Calculated properties

* I2O5 (P21/c), +3% biaxial strain in the (010) plane, other dimensions held: PBEsol electron effective mass m* 0.80 m_e
* NaLiS2 (P63/mmc): PBEsol electron effective mass m* 0.37 m_e
* W2MoO6 (P3m1): rVV10 (remark: doubtful: the gap is so narrow that the bands may be inverted) electron effective mass m* 0.68 m_e
* GaAl5N6 (R32): PBE electron effective mass m* 0.29 m_e
* cubic CsPbBr3: LAK electron effective mass m* 0.25 m_e
* Pb2ZrTiO6 (I4/m), -1.5% biaxial strain in the (001) plane: LDA (remark: doubtful) electron effective mass m* 0.80 m_e
* Li2GaAlO4 (C2221), +2% biaxial strain in the (001) plane: PBE electron effective mass m* 0.45 m_e
* InGaAlN3 (P3m1): LDA electron effective mass m* 0.26 m_e
* LaScTe3 (P3m1), on the lattice of LaAlTe3: LDA electron effective mass m* 2.42 m_e
* ScIn3O6 (P-3m1): PBEsol electron effective mass m* 0.24 m_e
* GaSc4InN6 (C2/m): PBE electron effective mass m* 0.42 m_e
* ScSb3STe5 (R3m): PBE+D3(BJ) (remark: doubtful: the gap is so narrow that the bands may be inverted) electron effective mass m* 0.13 m_e
* A-type Y2O3 (P-3m1): LDA electron effective mass m* 0.78 m_e
* Sr2HfSnN4 (C2/m): revPBE electron effective mass m* 0.18 m_e
* MgGeO2 (C2/m), at 5 GPa: rev-vdW-DF2 (remark: doubtful: the k-points may have missed a band edge, or a crossing of bands) electron effective mass m* 0.54 m_e
* CsKMgSe2 (P-4m2): PBEsol electron effective mass m* 0.29 m_e